{"formula": "LaAgOTe", "sg": "P4/mmm", "xc": "DFT-r2SCAN", "shear modulus [GPa]": 29, "Young's modulus [GPa]": 77}
{"formula": "MgPt2Be2", "sg": "P4/mbm", "xc": "DFT-r2SCAN", "shear modulus [GPa]": 81, "Young's modulus [GPa]": 209}
{"formula": "Fe₂Rh₃Sn", "sg": "Cmmm, #65", "xc": "DFT-r2SCAN", "shear modulus [GPa]": 79, "Young's modulus [GPa]": 211}
{"formula": "half-Heusler LiZnAs", "xc": "DFT-r2SCAN", "shear modulus [GPa]": 47, "Young's modulus [GPa]": 112}
{"formula": "Rb₂MgMnF₆", "sg": "Fm3̄m, #225", "xc": "r²SCAN+U", "shear modulus [GPa]": 41, "Young's modulus [GPa]": 104}
{"formula": "Li₅SrMgBi₂Sb", "sg": "R3m, #160", "xc": "r²SCAN+rVV10", "shear modulus [GPa]": 24, "Young's modulus [GPa]": 57}
{"formula": "SrFe2O4", "sg": "P21/c", "xc": "DFT-r2SCAN", "shear modulus [GPa]": 32, "Young's modulus [GPa]": 83}
{"formula": "ErIrBe₄", "sg": "F4̄3m, #216", "xc": "DFT-r2SCAN", "shear modulus [GPa]": 68, "Young's modulus [GPa]": 177}